Computed values

formula & system & theory & remark & forward reaction barrier from the adsorbed state [eV] & E$_{TS}$ relative to separated reactants [eV] & reverse reaction barrier relative to the adsorbed product state [eV] & overall energy barrier including desorption (largest rise from any state to a later one) [eV] \\
\hline
α-cristobalite SiO2(101) with 4.9 single silanols per nm² & reaction O-Mn(iPr-amd)* + H2 → O-MnH* + HiPr-amd (co-reactant's ligand exchange; following O-H* + Mn(iPr-amd)2 → O-Mn(iPr-amd)* + HiPr-amd; the grafted Mn is bonded to one O and one OH of the surface; iPr-amd = N,N'-diisopropylacetamidinato), 1.63 nm² cell & r²SCAN+rVV10 & this method missed its lab check on barriers; a lower path may exist & 1.04 & 0.96 & 0.89 & 1.60 \\